DFT results

- Sc<sub>4</sub>RuCo<sub>2</sub>Zn (R-3m, No. 166): DFT-r2SCAN energy of formation -0.38 eV per atom
- Cs<sub>4</sub>RbAuO<sub>2</sub>Te (P4/mmm, No. 123): DFT-HSE06 energy of formation -1.05 eV per atom